Q: What does r2SCAN-D4//ωB97X-D3(BJ) give for the gas-phase negative-ion formation process SnCl + e⁻ → Cl⁻ + Sn (remark: not checked against measurements; an atom's spin-orbit lowering may be too small)?
A: The reaction threshold energy from thermochemistry at 0 K is 0.39 eV.